Computed values

When GaPd2Sr2 [Fdd2, No. 43] is calculated with HSE06, the calculated bandgap energy is 0.00 eV.